DFT results

Mg12TeS11 [#65]
functional: r2SCAN meta-GGA
calculated energy gap: 2.5 eV

NaNbTeO6 [R3]
functional: r2SCAN meta-GGA
calculated energy gap: 2.6 eV

Mg4N2S [#227]
functional: GW (G0W0@r2SCAN)
calculated energy gap: 4.0 eV

Pb2RbI2Br3 [#121]
functional: HSE06 hybrid DFT
calculated energy gap: 3.4 eV